DFT results

crystal  space group  functional  result
ordered Sn0.2Ge0.8Te  Cm, No. 8  r2SCAN+rVV10  net moment 0.00 μB/atom
Br1 Cl1 Eu2 F2  P21/m, No. 11  r2SCAN meta-GGA  density 6.02 g/cm³; energy above competing phases 53 meV/atom; cohesive energy 4.80 eV/atom